{"compound": "C at the Σ11 (332)[1-10] symmetric tilt grain boundary in fcc Cu", "system": "one solute atom per 1.20 nm²", "method": "r²SCAN", "remark": "this method missed its lab check", "segregation energy from an interstitial site in bulk Cu (negative if bound) (most stable site) [eV]": -0.93}
{"compound": "N solute at the CSL-matched Cu(111)‖Ru(0001) interface", "system": "A = 0.72 nm² per solute, coincidence lattice of 13:12 surface meshes, azimuthal rotation 16.1°, Ru strained by -2.7% and -2.7%", "method": "GGA-PBEsol", "remark": "not checked against measurements; an idealized interface, with no sites tried inside the Ru", "segregation energy from an interstitial site in bulk Cu (negative if bound) (most stable site) [eV]": -1.77}
{"compound": "O at the Cu/TaN coincidence phase boundary, (111) plane of Cu against the N-terminated (0001) plane of WC-type TaN", "system": "ground-state interstitial site, one solute per 0.66 nm² of interface, 4:3 surface-cell match, rotation angle 30°, TaN under -0.6% and -0.6% in-plane strain", "method": "r²SCAN", "remark": "not checked against measurements; an idealized interface, with no sites tried inside the TaN", "segregation energy from an interstitial site in bulk Cu (negative if bound) [eV]": -0.07}
{"compound": "N at the coincidence interface of Cu(111) with Ta-terminated trigonal Ta2N(0001)", "system": "one solute atom per 0.72 nm², matched at 13:9 surface cells, rotated by 13.9°, Ta2N strained by -1.2% and -1.2%", "method": "GGA-PBEsol", "remark": "not checked against measurements; an idealized interface, with no sites tried inside the Ta2N", "segregation energy from an interstitial site in bulk Cu (negative if bound) (most stable site) [eV]": -2.56}
{"compound": "C at the Cu(111)/TiN(111) coincidence interface with Ti-terminated TiN", "system": "most open Cu site, solute density 1/0.66 nm⁻², coincidence cell 4:3, twist 30°, ε(TiN) = -2.4%, -2.4%", "method": "r²SCAN", "remark": "not checked against measurements; an idealized interface, with no sites tried inside the TiN; the solute relaxes over 1 Å off that site", "segregation energy from an interstitial site in bulk Cu (negative if bound) [eV]": -0.88}
{"compound": "O at the coincidence interface of Cu(111) with O-terminated α-quartz SiO2(0001)", "system": "solute replacing the most compressed Cu atom, one per 0.66 nm², 4:1 surface-cell coincidence, 0° rotation, strain on SiO2 2.8% and 2.8%", "method": "r²SCAN", "remark": "not checked against measurements; an idealized interface, with no sites tried inside the SiO2; the solute relaxes over 1 Å off that site", "segregation energy from an interstitial site in bulk Cu (negative if bound) [eV]": -0.18}
{"compound": "C at the Cu(111)/bilayer graphene coincidence interface", "system": "interfacial area of 0.66 nm² per solute, 12:13 surface-cell matching, rotated 16.1°, strains of -1.5% and -1.5% applied to the graphene", "method": "rev-vdW-DF2", "remark": "not checked against measurements; an idealized interface, with no sites tried inside the graphene", "segregation energy from an interstitial site in bulk Cu (negative if bound) (most stable site) [eV]": -0.19}
{"compound": "O at the coherently matched interface of an h-BN bilayer with Cu(111)", "system": "areal solute density 1/0.66 nm⁻², commensurate 1:1 surface cells, θ = 0°, ε(BN) = 0.7%, 0.7%", "method": "rev-vdW-DF2", "remark": "not checked against measurements; an idealized interface, with no sites tried inside the BN", "segregation energy from an interstitial site in bulk Cu (negative if bound) (most stable site) [eV]": -1.84}
{"compound": "O at the coincidence interface of Cu(111) with bcc Ta(110)", "system": "one solute atom per 0.78 nm², matched at 14:10 surface cells, rotated by 10.2°, Ta strained by 3.1% and -2.7%", "method": "GGA-PBEsol", "remark": "not checked against measurements; an idealized interface, with no sites tried inside the Ta", "segregation energy from an interstitial site in bulk Cu (negative if bound) (most stable site) [eV]": -4.31}
{"compound": "C at the coincidence interface of Cu(111) with C-terminated 3C-SiC(-1-1-1)", "system": "areal solute density 1/0.72 nm⁻², commensurate 13:9 surface cells, θ = 13.9°, ε(SiC) = -1.4%, -1.4%", "method": "RPBE", "remark": "not checked against measurements; an idealized interface, with no sites tried inside the SiC", "segregation energy from an interstitial site in bulk Cu (negative if bound) (most stable site) [eV]": -0.17}
{"compound": "interfacial O at coincident Cu(111)/w-AlN(000-1) (N-terminated)", "system": "areal solute density 1/0.72 nm⁻², commensurate 13:9 surface cells, θ = 13.9°, ε(AlN) = -2.2%, -2.2%", "method": "RPBE", "remark": "not checked against measurements; an idealized interface, with no sites tried inside the AlN; a lower, rearranged form isn't counted", "segregation energy from an interstitial site in bulk Cu (negative if bound) (most stable site) [eV]": -0.87}
{"compound": "O at the coincidence interface of Cu(111) with O-terminated α-Al2O3(0001)", "system": "solute in place of Cu, 1.7 Å away from the interface plane, areal density one solute per 0.72 nm², 13:4 cell matching, rotation angle 13.9°, Al2O3 in-plane strains of -4.2% and -4.2%", "method": "r²SCAN", "remark": "not checked against measurements; an idealized interface, with no sites tried inside the Al2O3; the host has moments that may be an artifact; the solute relaxes over 1 Å off that site", "segregation energy from an interstitial site in bulk Cu (negative if bound) [eV]": -0.76}
{"compound": "O solute at the CSL-matched Cu(111)‖Ti(0001) interface", "system": "A = 0.66 nm² per solute, coincidence lattice of 4:3 surface meshes, azimuthal rotation 30°, Ti strained by -0.6% and -0.6%", "method": "GGA-PBEsol", "remark": "not checked against measurements; an idealized interface, with no sites tried inside the Ti", "segregation energy from an interstitial site in bulk Cu (negative if bound) (most stable site) [eV]": -4.73}